Computed values

Task: estimate the PET-OMat-S+D3(BJ) (machine-learned potential) result for orthorhombic Zn₂CdS₃ (Cmc2₁).
Answer: energy of mixing from ZnS and CdS in the P63mc structure 2.789 meV/atom